Simulation summary

| formula | case | theory | remark | result |
|---|---|---|---|---|
| reaction AlCpCl* → AlCl* + (Cp)* on Al/Cu-terminated θ-CuAl2(101) | - | harmonic transition-state theory on rev-vdW-DF2 | this method missed its lab check on barriers | log10 k_fwd (s⁻¹) at 200 °C 8.8; log10 k_fwd (s⁻¹) at 300 °C 9.4; log10 k_fwd (s⁻¹) at 400 °C 9.9; log10 of the backward rate constant in site⁻¹ s⁻¹ at 300 °C and unit coverages 10.2 |
| the reaction Ti(CH3CH(CH3)O)4* → Ti(CH3CH(CH3)O)3(CH3C(CH3)O)* + H* on Si-terminated C54-TiSi2(111) precovered with 17.6 Ti per nm² | 1.82 nm² cell | harmonic transition-state theory on optB88-vdW//rev-vdW-DF2 | the same calculation in rev-vdW-DF2 missed its lab check on clean surfaces' barriers; an adsorbed state may be short-lived; the surface itself rearranges; only an estimate, as no saddle converged; may be too fast, as any rise to the separated fragments isn't counted | log10 k_fwd (s⁻¹) at 200 °C 8.9; log10 k_fwd (s⁻¹) at 300 °C 9.5; log10 k_fwd (s⁻¹) at 400 °C 9.9 |